Calculated properties

r²SCAN run on Tl2CuAsO4 in P21/c finished: splitting of the top two valence bands = 0.00 eV
r²SCAN run on La2WO6 in P212121 finished: splitting of the top two valence bands = 0.00 eV